First-principles data

Compound, System, Theory, Remark, Energy change on moving the solute from a substitutional site in bulk NiAl to the segregation site [eV]
Al-for-Ni substitution at the Σ5 (210)[001] symmetric tilt grain boundary in NiAl of CsCl type, "substituting on the most compressed Ni site, one antisite atom per 0.73 nm²", DFT (r2SCAN), not checked against measurements, -0.86